Computed values

We ran r²SCAN+rVV10 on a lone Cu adatom on the Au-alloyed Co(0001) surface, with Au in 25% of top-layer sites (remark: this method missed its lab check on metal adatoms; the added element's arrangement is assumed) and found that its adatom adsorption energy, E_ads = E(slab+atom) − E(slab) − E(atom) is -3.564 eV.
When tetrakis(dimethylamido)molybdenum adsorbed on amorphous SiO2 surface with an OH density of 4.1 nm⁻² (1.45 nm² cell, gas at 10 Pa) is calculated with transition-state theory on ωB97M-V//r²SCAN+rVV10 (remark: not checked against measurements; one patch of a glass that a learned potential made; the slab has a lower form), the log10 of the equilibrium site occupancy (fraction of sites) by the intact molecule at 250 °C, neglecting reactions is -3.7.
When Ta-site Mo in amorphous Ta50Si20N30 (mean over sites) is calculated with r²SCAN (remark: not checked against measurements; a learned potential made the glass; sites were chosen for an easy hop of the host's atom), the binding energy with an adjacent tantalum vacancy, positive when binding is favorable is -0.16 eV.
When the band of the antisymmetric B-H stretch of BH2 bonded to two Si (one mode per cell) at the reacting site after the step BH3(g) + H* → BH2* + H2(g) (at a surface Si atom) on H/Si(001)-(2×1) (2.4 nm² cell) is calculated with rev-vdW-DF2 (remark: not checked against measurements; the product may have lower forms), the integrated IR absorption intensity per cell, polarised along the surface normal is 0.0 km/mol.